Au$_2$ScLuBa$_2$Te$_6$ (C2/m) by r²SCAN (remark: doubtful: the cell and its end members may not have kept one structure) -> mixing energy relative to BaScAuTe$_3$ and BaLuAuTe$_3$ in the Cmcm structure -0.100 meV atom⁻¹